Computed values

When MnFeF6 (C2/c) is calculated with hybrid DFT (HSE06), the calculated Eg^dir is 3.15 eV, the ρ is 3.41 g/cm3 and the energy above the lowest-energy combination of other phases is 14 meV per atom. When CuMn2Te2 (P4mm) is calculated with DFT (r2SCAN), the formation energy per atom is -0.27 eV atom⁻¹. We ran r2SCAN+rVV10 on Sn2SbO6 (P-1) and found that its ρ is 6.77 g/cm3, its energy above the lowest-energy combination of other phases is 16 meV per atom and its cohesive energy is 4.79 eV atom⁻¹. When CuNiMoO5 (C2/c) is calculated with hybrid DFT (HSE06), the calculated VBM–CBM gap is 2.73 eV. We ran r2SCAN+U on the (110) surface of RbAgNiF6 (F-43m) and found that its surface energy is 0.67 J m⁻². We ran r2SCAN+rVV10 on Cs2Pb2O3 (I2_13) and found that its cell volume per atom is 26.1 Å³/atom. We ran DFT (r2SCAN) on W2MoO7 (P1) and found that its magnetic moment per atom is 0.00 μ_B/atom. We ran DFT (r2SCAN) on Sc7Si3 (P4/mmm) and found that its ρ is 2.99 g/cm3, its energy above the lowest-energy combination of other phases is 202 meV per atom, its cohesive energy is 4.67 eV atom⁻¹ and its electronic DOS g(EF) is 0.70 per eV per atom. When Y3TiO6 (R-3) is calculated with r2SCAN+U, the calculated VBM–CBM gap is 1.67 eV. When MgAl2Se4 (Pm) is calculated with r2SCANh, the calculated VBM–CBM gap is 2.27 eV. We ran DFT (r2SCAN) on zirconium dioxide (P3) and found that its magnetic moment per atom is 0.00 μ_B/atom. We ran hybrid DFT (HSE06) on Cs2AuBi (Cmme) and found that its calculated Eg^dir is 1.29 eV and its calculated Eg^SOC is 1.18 eV. We ran r2SCAN+rVV10 on AgNbSiS4 (P-1) and found that its calculated VBM–CBM gap is 0.00 eV. When Mn4ZnGa3 (P4/mmm) is calculated with DFT (r2SCAN), the magnetic moment per atom is 0.00 μ_B/atom. We ran hybrid DFT (HSE06) on V5Tc5O24 (C2) and found that its calculated Eg^dir is 1.58 eV, its ρ is 3.39 g/cm3 and its energy above the lowest-energy combination of other phases is 19 meV per atom. We ran DFT (r2SCAN) on lithium aluminium hydride (P2/c) and found that its B0 is 39 GPa. We ran PBEsol+DMFT at 600 K, paramagnetic on NaSrNbVO6 (I4_122) (double counting: following, bands: pbesol, kelvin: 600) and found that its charge gap of the paramagnetic DMFT solution is 0.0 eV, its DMFT mass enhancement is 1.84, its linear specific-heat coefficient γ (DMFT, per f.u.) is 11.5 mJ/(mol K²), its largest screened local moment along one axis from paramagnetic DMFT is 0.58 μB and its largest equal-time local moment ⟨m_z²⟩^(1/2) from dynamical mean-field theory (DMFT) is 1.57 μB. When SrNiAg (Pnma) is calculated with DFT (r2SCAN), the formation energy per atom is 0.04 eV atom⁻¹. We ran DFT (r2SCAN) on BaAgAs(0001) surface (P-6m2) and found that its surface energy is 0.79 J m⁻². When Cr2VO5 (P-1) is calculated with r2SCAN+U, the calculated VBM–CBM gap is 0.80 eV. When Mn2AlSn3Si3 (I4/mmm) is calculated with DFT (r2SCAN), the shear elastic modulus is 39 GPa and the E is 100 GPa. When MnFe2Se4 (Pban) is calculated with r2SCAN+rVV10, the largest atom-resolved magnetic moment is 4.04 μB, the Js is 0.00 T and the lowest energy among non-FM spin configurations, referenced to FM is -408.1 meV per magnetic atom. We ran PET-MAD, harmonic, on a structure that the potential relaxed and DFT didn't on BaSnNbN3 (Pna21) and found that its lowest zone-center optical phonon frequency (MLIP, imaginary shown as negative) is 56 cm^-1, its MLIP highest zone-center phonon frequency without the non-analytical correction is 880 cm^-1, its lowest vibrational wavenumber among modes that double the unit cell (machine-learned force field, negative when imaginary) is 31 cm^-1, its imaginary soft-mode frequency from an ML potential (most negative value, 0 if none) is 0 cm^-1, its MLIP maximum phonon frequency is 885 cm^-1 and its ⟨ωph⟩ (ML potential) is 308 cm^-1. We ran DFT (r2SCAN) on Mn2TiTe4 (Cmmm) and found that its shear elastic modulus is 23 GPa and its E is 58 GPa.